Computed values

LaBiAl₂O₆ [I4̄2m, no. 121], uniaxial strain ε = -0.75% along [100]
functional: PET-OMat-S (machine-learned potential)
E(ε) − E(0): 0.523 meV/atom
uniaxial stress (tension positive): -2.063 GPa

Ga3Al2InN3P3 [P31m], +1.5% biaxial strain in the (11-20) plane
functional: LDA
E(ε) − E(0): 4.140 meV/atom
mean in-plane stress σ∥ (positive = tensile): 2.922 GPa

NiCuAl [Cm, no. 8], uniaxial strain ε = +1.2% along [001]
functional: MACE-MPA-0 (machine-learned potential)
E(ε) − E(0): 0.443 meV/atom
uniaxial stress (tension positive): 0.879 GPa

Hf₂ZrTiO₈ [I4̄, no. 82], under biaxial strain of +2.4% in the (100) plane, other dimensions fixed
functional: PBEsol
remark: doubtful
E(ε) − E(0): 16.16 meV/atom

SiO₂ [Ima2, no. 46], under biaxial strain of +1.6% in the (001) plane, other dimensions fixed
functional: non-SCC DFTB (tight binding)
E(ε) − E(0): 3.774 meV/atom
mean in-plane stress σ∥ (positive = tensile): 2.256 GPa

ordered Hf₀.₂₅Zr₀.₇₅O₂ [Pmm2, no. 25], ε_biax = +3% in the (001) plane
functional: PET-MAD-S 1.6 (machine-learned potential)
E(ε) − E(0): 34.59 meV/atom
mean in-plane stress σ∥ (positive = tensile): 15.65 GPa

Te-I, ε_biax = +2% in the (0001) plane
functional: PBE+D3+SOC
E(ε) − E(0): 3.633 meV/atom
mean in-plane stress σ∥ (positive = tensile): 0.712 GPa

MgZnO2 [P4/mmm], +1.5% biaxial strain in the (001) plane
functional: WC
E(ε) − E(0): 3.023 meV/atom
mean in-plane stress σ∥ (positive = tensile): 3.957 GPa

B3 ZnO, ε_biax = -1% in the (111) plane
functional: Tersoff (force field)
E(ε) − E(0): 1.645 meV/atom
mean in-plane stress σ∥ (positive = tensile): -2.258 GPa

Si2VMo2N5 [R3m], -0.75% uniaxial strain along [0001]
functional: PET-OMAD-S (machine-learned potential)
E(ε) − E(0): 0.769 meV/atom
uniaxial stress (tension positive): -3.613 GPa

ordered W₀.₅Mo₀.₅S₂, sheet, uniaxial strain of +2% in the sheet plane, transverse to the shortest primitive vector
functional: PBEsol
E(ε) − E(0): 4.620 meV/atom
2D uniaxial stress σ (positive in tension): 2.654 N/m

Ga3AsSb2 [I-4m2], -1.2% uniaxial strain along [001]
functional: r2SCAN
E(ε) − E(0): 0.912 meV/atom
uniaxial stress (tension positive): -0.825 GPa

wurtzite AlAs, ε_biax = +3% in the (0001) plane
functional: SCAN
E(ε) − E(0): 21.36 meV/atom
mean in-plane stress σ∥ (positive = tensile): 4.792 GPa

AlPN₂, sheet, strained -0.8% along both in-plane axes
functional: PBE
E(ε) − E(0): 2.656 meV/atom
average in-plane stress (tensile positive): -2.495 N/m

Fe4Co [Fmmm], +6.75% shear strain between [100] and [010]
functional: PET-OMat-S (machine-learned potential)
E(ε) − E(0): 17.49 meV/atom
shear stress: 7.361 GPa

ordered Sn₀.₂₅Si₀.₇₅ [P3m1, no. 156], ε_biax = +0.8% in the (0001) plane
functional: r2SCAN
E(ε) − E(0): 1.731 meV/atom
mean in-plane stress σ∥ (positive = tensile): 1.445 GPa

CuAlSSe [R3m, no. 160], ε_biax = -2.25% in the (112̄0) plane
functional: r2SCAN
E(ε) − E(0): 7.337 meV/atom
mean in-plane stress σ∥ (positive = tensile): -2.695 GPa

Si₂GeO₆ [C222, no. 21], ε_biax = +0.8% in the (001) plane
functional: PBEsol
E(ε) − E(0): 0.552 meV/atom
mean in-plane stress σ∥ (positive = tensile): 0.920 GPa

wurtzite Si₀.₅Ge₀.₅ [P6₃mc, no. 186], uniaxial strain ε = -1.2% along [112̄0]
functional: GFN1-xTB (tight binding)
E(ε) − E(0): 1.167 meV/atom
uniaxial stress (tension positive): -1.350 GPa

RuFeS₄ [P2/m, no. 10], ε_biax = +0.5% in the (010) plane
functional: SevenNet-l3i5 (machine-learned potential)
E(ε) − E(0): 0.549 meV/atom
mean in-plane stress σ∥ (positive = tensile): 1.203 GPa

WMoGe2Si2 [Cm], -3% biaxial strain in the (010) plane, other dimensions held
functional: SevenNet-l3i5 (machine-learned potential)
E(ε) − E(0): 41.71 meV/atom
mean in-plane stress σ∥ (positive = tensile): -16.27 GPa

chalcopyrite CuAlS₂, [100] axis strained by +4.5%, remaining dimensions unchanged
functional: MACE-MPA-0 (machine-learned potential)
E(ε) − E(0): 11.55 meV/atom
uniaxial stress (tension positive): 4.242 GPa

Sc₂GaAlO₆ [Cm, no. 8], [010] axis strained by -3%, remaining dimensions unchanged
functional: PBEsol
E(ε) − E(0): 10.40 meV/atom
uniaxial stress (tension positive): -10.50 GPa

InGaZnO₄ [R3m, no. 160], uniaxial strain ε = -3% along [0001]
functional: r2SCAN
E(ε) − E(0): 6.257 meV/atom
uniaxial stress (tension positive): -5.599 GPa

Fe₅CoB₆ [Amm2, no. 38], ε_biax = +2.4% in the (100) plane
functional: PET-OMat-S (machine-learned potential)
E(ε) − E(0): 10.50 meV/atom
mean in-plane stress σ∥ (positive = tensile): 8.738 GPa

BaAu5 [P6/mmm], +4.5% uniaxial strain along [1-100], other dimensions held
functional: PBEsol
E(ε) − E(0): 11.91 meV/atom
uniaxial stress (tension positive): 4.110 GPa

TaW3Si3Ge [Pmm2], -2.4% biaxial strain in the (100) plane, other dimensions held
functional: PET-OMAD-S (machine-learned potential)
E(ε) − E(0): 26.92 meV/atom
mean in-plane stress σ∥ (positive = tensile): -12.77 GPa

wurtzite ZnS [P6₃mc, no. 186], uniaxial strain ε = -2% along [112̄0]
functional: LDA
E(ε) − E(0): 2.300 meV/atom
uniaxial stress (tension positive): -1.940 GPa

Sn₂SO, sheet, strained +2% along both in-plane axes
functional: PBEsol
E(ε) − E(0): 3.292 meV/atom
average in-plane stress (tensile positive): 0.730 N/m

Cd₅ZnS₆ [P3m1, no. 156], ε_biax = -0.5% in the (0001) plane
functional: PBEsol
E(ε) − E(0): 0.365 meV/atom
mean in-plane stress σ∥ (positive = tensile): -0.493 GPa

LaScAl₂O₆ [P3̄m1, no. 164], ε_biax = -0.5% in the (101̄0) plane
functional: PET-OMat-S (machine-learned potential)
E(ε) − E(0): 0.391 meV/atom
mean in-plane stress σ∥ (positive = tensile): -1.056 GPa

ZrTiN₂O [Cc, no. 9], ε_biax = -2% in the (001) plane
functional: PET-OMAD-S+D3(BJ) (machine-learned potential)
E(ε) − E(0): 12.91 meV/atom
mean in-plane stress σ∥ (positive = tensile): -9.470 GPa